ordered InTe0.5Se0.5 in R3m, #160 by PBE+D3(BJ) -> lowest optical phonon at the zone centre (negative if imaginary) 34.34 cm⁻¹
GaBP2 in P3m1, #156, -1.6% (0001) biaxial strain by DFT (PBEsol) -> lowest optical phonon at the zone centre (negative if imaginary) 113.3 cm⁻¹
wurtzite SiC, +1.5% (0001) biaxial strain by rSCAN -> lowest optical phonon at the zone centre (negative if imaginary) 271.3 cm⁻¹
In3As2Sb in P3m1 by DFT (PBEsol) -> lowest optical phonon at the zone centre (negative if imaginary) 31.82 cm⁻¹
Fe4CoPtNi4 in Pm, #6 by MACE-MPA-0 (machine-learned potential) -> lowest optical phonon at the zone centre (negative if imaginary) 62.39 cm⁻¹
ordered ZnSe0.4Te0.6 in Cm, #8 by MACE-MPA-0+D3(BJ) (machine-learned potential) -> lowest optical phonon at the zone centre (negative if imaginary) 44.92 cm⁻¹
ordered Mg0.5Cd0.25Zn0.25O in P4/mmm, #123, -1% (110) biaxial strain by MACE-MPA-0 (machine-learned potential) -> lowest optical phonon at the zone centre (negative if imaginary) 106.4 cm⁻¹
SiGeN2O in P21, #4, +2% (100) biaxial strain, out-of-plane dimension fixed by DFT (PBEsol) -> lowest optical phonon at the zone centre (negative if imaginary) 149.8 cm⁻¹, mean electronic relative permittivity 3.705, long-wavelength refractive index (mean over directions) 1.925
TiSi2 in Immm, #71 by DFT (PBE) -> lowest optical phonon at the zone centre (negative if imaginary) 200.8 cm⁻¹
KCoO2 in I-4, #82 by PET-OMat-S (machine-learned potential) -> lowest optical phonon at the zone centre (negative if imaginary) -50.77 cm⁻¹
ordered Ta0.5Nb0.5VO5 in Pm, #6, +1.2% (100) biaxial strain by DFT (PBEsol) -> lowest optical phonon at the zone centre (negative if imaginary) 28.66 cm⁻¹, mean electronic relative permittivity 5.774, long-wavelength refractive index (mean over directions) 2.403
ordered In0.75Ga0.25S in I-42m, #121 by MACE-MPA-0 (machine-learned potential) -> lowest optical phonon at the zone centre (negative if imaginary) -25.69 cm⁻¹
AlGaSe3 in R32 by MACE-MPA-0 (machine-learned potential) -> lowest optical phonon at the zone centre (negative if imaginary) 43.64 cm⁻¹
ZnSnO2 in P4mm, #99 by SevenNet-0+D3(BJ) (machine-learned potential) -> lowest optical phonon at the zone centre (negative if imaginary) 128.9 cm⁻¹
NaAu3Se2 in P-3m1, #164 by MACE-MPA-0 (machine-learned potential) -> lowest optical phonon at the zone centre (negative if imaginary) -42.78 cm⁻¹
RbMgF3 in Pm-3m, #221, lattice parameters set to CsMgF3 values by DFT (LDA) -> lowest optical phonon at the zone centre (negative if imaginary) 127.9 cm⁻¹, mean electronic relative permittivity 2.220, long-wavelength refractive index (mean over directions) 1.490, birefringence (extraordinary less ordinary index) 0.000